## rutile SnO2 (P42/mnm)
r²SCAN+rVV10 results
formation energy per atom: -2.0 eV/atom
observed: formation enthalpy -580.7 kJ/mol, or -2.006 eV/atom (tetragonal, 298 K)

## rhombohedral Ca₂Sn₃O₈ (R3̄m, rhombohedral)
HSE results
formation energy per atom: -2.2 eV/atom

## tetragonal Sr₇AgSn₈F₄₈ (I4/mmm, tetragonal)
r²SCAN0 results
formation energy per atom: -3.2 eV/atom

## tetragonal KNaLaNbO₅ (P4/nmm, tetragonal)
r²SCAN results
formation energy per atom: -2.9 eV/atom

## CaGeO3 (P21/c)
r²SCAN results
formation energy per atom: -2.5 eV/atom
observed: CaGeO3 (triclinic, P-1): formation enthalpy -1285.3 kJ/mol, or -2.6642 eV/atom (298 K)

## tetragonal tricalcium aluminate (I4/mmm, tetragonal)
r²SCAN results
formation energy per atom: -3.2 eV/atom
observed: Ca3Al2O6 (Pa-3): formation enthalpy -857.5 kcal/mol (298 K)

## orthorhombic SrLa₄Pt₄H (P2₁2₁2₁, orthorhombic), spin-unpolarized
r²SCAN results
formation energy per atom: -1.0 eV/atom

## Ta24B6OTe47 (Pm), no spin
r²SCAN+rVV10 results
formation energy per atom: -0.5 eV/atom